{"compound": "Cd2Hg2S3Se", "space_group": "Pmm2", "method": "r²SCAN", "bulk elastic modulus [GPa]": 57}
{"compound": "MnCoFe4O8", "space_group": "F-43m", "method": "rigid-ion Morse (force field)", "bulk elastic modulus [GPa]": 171}
{"compound": "Ni2Fe3", "space_group": "R-3m, no. 166", "method": "EAM (force field)", "bulk elastic modulus [GPa]": 148, "lab value": "Fe0.60Ni0.40 (alloy, Fm-3m): bulk modulus = 129 GPa (paramagnetic-state modulus)"}
{"compound": "HfTiGeSi3", "space_group": "C2", "method": "PET-OMat-S (machine-learned potential)", "bulk elastic modulus [GPa]": 127}
{"compound": "Ba2FeNiF8", "space_group": "Cm", "method": "PET-OMat-S (machine-learned potential)", "bulk elastic modulus [GPa]": 57}
{"compound": "MgCaSiCO6", "space_group": "R3, no. 146", "method": "MACE-MPA-0 (machine-learned potential)", "bulk elastic modulus [GPa]": 77}
{"compound": "SrGeMoO6", "space_group": "P312", "method": "PET-OMat-S (machine-learned potential)", "bulk elastic modulus [GPa]": 98}
{"compound": "MoW2Ge2Si4", "space_group": "Fmm2, no. 42", "method": "PET-OMAD-S (machine-learned potential)", "bulk elastic modulus [GPa]": 201}
{"compound": "LiGeSiN3", "space_group": "Cm", "method": "PET-OMAD-S (machine-learned potential)", "bulk elastic modulus [GPa]": 138}
{"compound": "Zn2CdSSe2", "space_group": "P1", "method": "Stillinger-Weber (force field)", "bulk elastic modulus [GPa]": 69}
{"compound": "ordered HfS0.5Se1.5", "space_group": "Pm, no. 6", "method": "MACE-MPA-0+D3(BJ) (machine-learned potential)", "bulk elastic modulus [GPa]": 36}
{"compound": "NbWS2Se2", "space_group": "Cm", "method": "PBE+D3(BJ)", "bulk elastic modulus [GPa]": 59}